Calculated properties

At the HSE level, BaCsSb in P6_3/mmc, no. 194 (temperature: 300) shows a lattice thermal cond. κ_latt ∥ c (T = 300 K, HSE06, Boltzmann eq.) of 0.66 W/(m K).
At the HSE level, As5Bi3CdGe3O24 in P3, no. 143 (temperature: 300) shows a lattice thermal cond. κ_latt ∥ c (T = 300 K, HSE06, Boltzmann eq.) of 2.58 W/(m K).
According to HSE, O6RbTe2 in R-3m, no. 166 (temperature: 300) has a lattice thermal cond. κ_latt ∥ c (T = 300 K, HSE06, Boltzmann eq.) of 1.48 W/(m K).
At the HSE level, Lu2MoO6 in P2/c, no. 13 (temperature: 300) shows a lattice thermal cond. κ_latt ∥ c (T = 300 K, HSE06, Boltzmann eq.) of 3.49 W/(m K).
At the HSE level, GeO6Sn2 in P4_2/mnm, no. 136 (temperature: 300) shows a lattice thermal cond. κ_latt ∥ c (T = 300 K, HSE06, Boltzmann eq.) of 32.99 W/(m K).
At the HSE level, B2MgO6Ti in R-3, no. 148 (temperature: 300, grain: 20) shows a lattice thermal cond. κ_latt ∥ c (T = 300 K, HSE06, Boltzmann eq.) of 8.52 W/(m K).
At the HSE level, BaNiO3 in Pnma, no. 62 (temperature: 300) shows a lattice thermal cond. κ_latt ∥ c (T = 300 K, HSE06, Boltzmann eq.) of 3.02 W/(m K).
According to HSE, LaNO2Si in P4/mmm, no. 123 (temperature: 300, grain: 20) has a lattice thermal cond. κ_latt ∥ c (T = 300 K, HSE06, Boltzmann eq.) of 12.18 W/(m K).
At the HSE level, Cs3CuSiTe3Se in Cm (temperature: 300) shows a lattice thermal cond. κ_latt ∥ c (T = 300 K, HSE06, Boltzmann eq.) of 0.38 W/(m K).
According to HSE, Ga2N4SnZn in I-4, no. 82 (temperature: 300) has a lattice thermal cond. κ_latt ∥ c (T = 300 K, HSE06, Boltzmann eq.) of 65.39 W/(m K).
At the HSE level, NbO5Sb in Imma, no. 74 (temperature: 300) shows a lattice thermal cond. κ_latt ∥ c (T = 300 K, HSE06, Boltzmann eq.) of 7.84 W/(m K).
At the HSE level, behierite (BO4Ta) (temperature: 300, grain: 20) shows a lattice thermal cond. κ_latt ∥ c (T = 300 K, HSE06, Boltzmann eq.) of 55.89 W/(m K).
According to HSE, Ge2N2Sn in Cmc2_1, no. 36 (temperature: 300) has a lattice thermal cond. κ_latt ∥ c (T = 300 K, HSE06, Boltzmann eq.) of 30.50 W/(m K) and a HSE06 isotope effect P = κ_pure/κ_nat − 1 on the lattice thermal conductivity at 300 K of 6.3 %.
According to HSE, B2HfO5 in P2_1/c, no. 14 (temperature: 300) has a lattice thermal cond. κ_latt ∥ c (T = 300 K, HSE06, Boltzmann eq.) of 13.39 W/(m K).
At the HSE level, Lu2O2(O2) in C2/m (temperature: 300) shows a lattice thermal cond. κ_latt ∥ c (T = 300 K, HSE06, Boltzmann eq.) of 16.66 W/(m K).
According to HSE, Al5B6CoO18 in P-1, no. 2 (temperature: 300) has a lattice thermal cond. κ_latt ∥ c (T = 300 K, HSE06, Boltzmann eq.) of 31.53 W/(m K).
According to HSE, CuIn2PSe2 in I-4m2, no. 119 (temperature: 300) has a lattice thermal cond. κ_latt ∥ c (T = 300 K, HSE06, Boltzmann eq.) of 6.21 W/(m K).
At the HSE level, O2TeY2 in P-3m1, no. 164 (temperature: 300) shows a lattice thermal cond. κ_latt ∥ c (T = 300 K, HSE06, Boltzmann eq.) of 9.35 W/(m K).
According to HSE, BeGa4S7 in C2 (temperature: 300) has a lattice thermal cond. κ_latt ∥ c (T = 300 K, HSE06, Boltzmann eq.) of 12.78 W/(m K).
At the HSE level, Co2O4Zn in Fd-3m, no. 227 (temperature: 300) shows a lattice thermal cond. κ_latt ∥ c (T = 300 K, HSE06, Boltzmann eq.) of 65.30 W/(m K).
According to HSE, AsO5Ta in P-1, no. 2 (temperature: 300) has a lattice thermal cond. κ_latt ∥ c (T = 300 K, HSE06, Boltzmann eq.) of 16.48 W/(m K).
At the HSE level, SiTe2 in I-42d, no. 122 (temperature: 300) shows a lattice thermal cond. κ_latt ∥ c (T = 300 K, HSE06, Boltzmann eq.) of 3.31 W/(m K).
At the HSE level, MgN2Ti in I-42d, no. 122 (temperature: 300) shows a lattice thermal cond. κ_latt ∥ c (T = 300 K, HSE06, Boltzmann eq.) of 64.32 W/(m K).
According to HSE, B2O4Zn in I-4, no. 82 (temperature: 300) has a lattice thermal cond. κ_latt ∥ c (T = 300 K, HSE06, Boltzmann eq.) of 29.41 W/(m K).
At the HSE level, wurtzite-derived Mg2N3P (temperature: 300, grain: 20) shows a lattice thermal cond. κ_latt ∥ c (T = 300 K, HSE06, Boltzmann eq.) of 33.24 W/(m K).
According to HSE, BaLiN in Pca2_1, no. 29 (temperature: 300) has a lattice thermal cond. κ_latt ∥ c (T = 300 K, HSE06, Boltzmann eq.) of 1.68 W/(m K).
According to HSE, HfO4Sn in Cmmm, no. 65 (temperature: 300) has a lattice thermal cond. κ_latt ∥ c (T = 300 K, HSE06, Boltzmann eq.) of 47.67 W/(m K).
According to HSE, AgAs2GaK2 in Ibam, no. 72 (temperature: 300) has a lattice thermal cond. κ_latt ∥ c (T = 300 K, HSE06, Boltzmann eq.) of 1.08 W/(m K).
According to HSE, AsAuBa2 in Fm-3m, no. 225 (temperature: 300) has a lattice thermal cond. κ_latt ∥ c (T = 300 K, HSE06, Boltzmann eq.) of 0.92 W/(m K).
At the HSE level, AgHf2LaO12Sr2Zr2 in P1, no. 1 (temperature: 300) shows a lattice thermal cond. κ_latt ∥ c (T = 300 K, HSE06, Boltzmann eq.) of 2.24 W/(m K).
At the HSE level, Bi8Ni5Th6 in I-4, no. 82 (temperature: 300) shows a lattice thermal cond. κ_latt ∥ c (T = 300 K, HSE06, Boltzmann eq.) of 3.43 W/(m K).
At the HSE level, GaLaO6Te in P312, no. 149 (temperature: 300) shows a lattice thermal cond. κ_latt ∥ c (T = 300 K, HSE06, Boltzmann eq.) of 6.57 W/(m K).